Computed values

crystal & space group & system & method & remark & result \\
\hline
Sr2AgZn & Amm2 & - & PBEsol & - & energy of formation -0.23 eV/atom \\
ZnCN2 & C2 & point defect Ga_C, 1-in-8 replacement & r2SCAN & - & substitution energy 3.70 eV \\
CsRbMgSn & Amm2 & neutral Mg-on-Sn antisite (site 1 of 2), 32-atom cell & HSE06 & - & net spin moment of the cell 2 μB; largest spin moment on one atom 0.172 μB \\
(11-20) Ba2H3I surface & P-3m1 & slab thickness = 4.4 Å & HLE16 & - & ionization energy 5.40 eV \\
TiCoNi2Si2 & P2_1/m & neutral point defect Ti_Si (7-fold site), 24 atoms/cell & PBEsol & - & density of states within about 0.4 eV of the Fermi level 0.653 states/eV per atom \\
BaPbF6 & R-3m & neutral point defect Vac_F, 24-atom host supercell, chemical potentials taken from the elemental phases & r2SCAN & - & defect formation energy 3.14 eV \\
MgZr2In5 & Pbam & point defect Cd_In (site 2 of 3), 1-in-20 replacement & r2SCAN & - & lattice constant a 6.245 Å; lattice constant b 12.51 Å; lattice constant c 4.450 Å; mean distance from the doped site to its 12 nearest neighbours 3.124 Å; change in volume per atom -0.446 % \\
YRu4Sn6 & I-42m & point defect In_Sn (site 1 of 2), 1-in-18 replacement & HSE06 & - & substitution energy 0.97 eV \\
CaZnSn & P6_3mc & point defect Sb_Sn, 1-in-8 replacement & r2SCAN & - & lattice constant a 4.649 Å; lattice constant c 7.604 Å; mean distance from the doped site to its 10 nearest neighbours 3.169 Å; change in volume per atom 0.591 % \\
CaMo6Se8 & R-3 & - & N12 & - & density of states within about 0.4 eV of the Fermi level 0.446 states/eV per atom \\
BeTe & R-3m & point defect Se_Te, 1-in-26 replacement & r2SCAN+D3(BJ) & - & lattice constant a 3.931 Å; lattice constant c 20.79 Å; mean distance from the doped site to its 4 nearest neighbours 2.265 Å; change in volume per atom -0.787 % \\
(100) SmPtSi surface & I4_1md & slab thickness = 4.2 Å & SevenNet-0 (machine-learned potential) & - & surface energy 1.17 J/m2 \\
(100) Pb2OF2 surface & P4_2/nmc & slab thickness = 16.3 Å & r2SCAN & - & surface energy 0.35 J/m2 \\
rock salt TiC & Fm-3m & - & r2SCAN+SOC & - & density of states within about 0.4 eV of the Fermi level 0.136 states/eV per atom \\
ScTe & P63/mmc & (11-20) surface, 10.2 Å film & HSE06 & - & calculated band gap 0.00 eV \\
Ca2Zn2In & P4/mbm & point defect Al_In, 1-in-6 replacement & LDA & doubtful: it includes the strain energy of another functional's geometry & substitution energy 0.62 eV \\
Sc8Te & P-62m & neutral point defect C_i, 27 atoms/cell & PBEsol & - & density of states within about 0.4 eV of the Fermi level 1.141 states/eV per atom \\
(100) Co3AlSi5 surface & C2/c & slab thickness = 11.4 Å & PBEsol & - & density of states within about 0.2 eV of the Fermi level 0.494 states/eV per atom \\
Fe2Ni7 & P-31m & point defect Mn_Ni (next to 6 Fe and 6 Ni), 1-in-21 replacement & r2SCAN & - & lattice constant a 4.324 Å; lattice constant c 6.078 Å; mean distance from the doped site to its 12 nearest neighbours 2.523 Å; change in volume per atom 1.167 % \\
CaFe2Si2 & I4/mmm & - & MACE-MPA-0 (machine-learned potential) & - & energy of formation -0.45 eV/atom \\
Y2PbTe4 & C2/m & - & HSE12+SOC & - & mean electron mass 0.27 m_e \\
La2Pd4Al3Si & P-4m2 & point defect In_Pd (site 2 of 3), 1-in-16 replacement & PBEsol & - & density of states within about 0.4 eV of the Fermi level 0.622 states/eV per atom \\
C15 TiCr2 & - & point defect Nb_Ti, 1-in-8 replacement & r2SCAN-L & doubtful: it includes the strain energy of another functional's geometry & substitution energy 0.01 eV \\
(100) SrPtGa3 surface & I4mm & slab thickness = 8.7 Å & PBEsol & - & surface energy 0.99 J/m2 \\